{"compound": "HfO2", "space_group": "Pca21", "system": "Si on Hf's site, charge +1, spin 1/2, about C1 symmetry, nucleus: Hf with 7 O at 2.10 to 2.24 Å, 3.62 Å from the atom with the most spin", "method": "HSE06", "remark": "the electron may be partly the host's own; the isotropic part lacks core polarization", "isotropic ¹⁷⁷Hf hyperfine coupling a [MHz]": -7.67, "axial ¹⁷⁷Hf hyperfine coupling b (A∥ = a + 2b) [MHz]": 0.23}